Within DFT (PBEsol), a substitutional Pt impurity at the Cu site in dicalcium cuprate (Immm, orthorhombic) (20% Pt) (remark: doubtful: the average over energy may be far from the value at the Fermi level itself, and can even change the other way) is found to have a N(E) within ~0.4 eV of E_F of 0.119 states/eV per atom.
Within hybrid DFT (HSE06), a neutral Mn monovacancy in a sheet of TaMnTe2 (32-atom cell) (remark: doubtful) is found to have an E_vac − E_F of 4.31 eV.
Within hybrid DFT (HSE06), a neutral Ca monovacancy in Sr2CaIr (Pnma, orthorhombic) (32-atom cell) is found to have a N(E) within ~0.4 eV of E_F of 0.396 states/eV per atom.
The (010) facet of K3F2Br (Immm, orthorhombic) (13.1 Å film) was studied in hybrid DFT (HSE06), where its average distance from each atom to its closest neighbor equals 2.707 angstrom, its z_max − z_min of the slab's atomic positions equals 10.61 angstrom and its minimum nearest-neighbour distance equals 2.527 angstrom.
Within DFT (LDA), neutral antisite Ga on the Ni sublattice in AgNi2GaF8 (Cmmm, orthorhombic) (24-atom cell, from the pure elements) (remark: doubtful: it includes the strain energy of another functional's geometry) is found to have a formation enthalpy of -2.35 eV.
Within hybrid DFT (HSE06), the (101) surface of CaY2Au3 (P4/mmm) (10.1 Å film) (remark: doubtful: it includes the strain energy of another functional's geometry) is found to have a surface energy of 1.14 J m-2.
Within rev-vdW-DF2, a substitutional Bi impurity at the Sc site in ScHfZr2N (P2/m, monoclinic) (1 in 6) (remark: doubtful: it includes the strain energy of another functional's geometry) is found to have a ΔE_sub of 0.12 eV.
Bi substituting for Sc (site 2 of 2) in Sc3Hf2ZrN6 (C2/m) (1 in 12) was studied in DFT (r2SCAN), where its N(E) within ~0.4 eV of E_F equals 0.234 states/eV per atom.
The (010) facet of ZnBi2O4 (C2/m, monoclinic) (3.4 Å film) was studied in HSE12s+SOC, where its EA equals 3.45 eV.
A neutral In monovacancy (site 2 of 4) in In4Ga3As2Sb5 (P1, triclinic) (28-atom cell) was studied in DFT (PBEsol), where its avg. 1NN radial relaxation around the defect (+ outward, − inward) equals -0.489 angstrom and its largest displacement magnitude among host-lattice atoms equals 2.808 angstrom.
The (001) facet of FeCo3Ge (Cmcm, orthorhombic) (7.9 Å film) was studied in hybrid DFT (HSE06) (remark: doubtful: it includes the strain energy of another functional's geometry), where its surface energy equals 1.89 J m-2.
TiSnSe2Te2 (P2/m, monoclinic) was studied in r2SCAN-L (remark: doubtful: it includes the strain energy of another functional's geometry), where its formation energy equals -0.60 eV per atom.
Within DFT (PBEsol), the (110) facet of V2Ir3Zn (P4/mmm, tetragonal) (7.9 Å film) is found to have an E_vac − E_F of 4.97 eV.
The (10-10) facet of MgHfSn2 (R-3m, rhombohedral) (8.6 Å film) was studied in AM05, where its N(E) within ~0.2 eV of E_F equals 0.447 states/eV per atom.
A substitutional Co impurity at the B site in cubic boron nitride (3.7% Co) was studied in TASK, where its total spin magnetic moment of the cell equals 2.014 μB and its largest local spin magnetic moment μ_spin equals 1.629 μB.
MnIr3 (P6_3/mmc, hexagonal) was studied in DFT (r2SCAN) (remark: not the ground state), where its calculated E_g equals 0.00 eV.
A neutral O monovacancy (next to 1 Al) in CdAl2SnO6 (P-3m1, trigonal) (30-atom cell, from the pure elements) was studied in PBEsol+D3(BJ) (remark: doubtful: it includes the strain energy of another functional's geometry), where its formation enthalpy equals 2.56 eV.
Within PET-OMat-S (machine-learned potential), ordered Ti2MnRh2AuAl1.5Ga0.5 (Fmm2, orthorhombic) is found to have an atomic volume of 14.4 A^3/atom.
Within SOGGA, WInO4 (C2/m, monoclinic) is found to have an atomic volume of 11.9 A^3/atom.
Within DFT (r2SCAN), a (001) film of nickel monosilicide (about 11 Å thick, with Hf for the outermost Ni) is found to have a N(E) within ~0.2 eV of E_F of 0.353 states/eV per atom.
Within DFT (PBEsol), YAuSi (P-62m, hexagonal) is found to have a C33 of 186.7 GPa, a C44 of 72.76 GPa, a ν_H of 0.283, an isotropic aggregate V_P of 4.599 km/s, a v_t (polycrystal) of 2.531 km/s and a Debye temperature from elastic constants of 314.8 K.
Within hybrid DFT (HSE06), a neutral Cd monovacancy (site 1 of 2) in CdZn2O3 (Pm, monoclinic) (24-atom cell, from the pure elements) (remark: doubtful: it includes the strain energy of another functional's geometry) is found to have a formation enthalpy of 5.38 eV.
Within DFT (LDA), the (11-20) facet of TiPdGe (P-6m2, hexagonal) (6.4 Å film) (remark: doubtful: it includes the strain energy of another functional's geometry) is found to have a surface energy of 2.01 J m-2.
Within PET-MAD-S 1.6 (machine-learned potential), AgCd2GaTe4 (Pm, monoclinic) is found to have an atomic volume of 33.3 A^3/atom.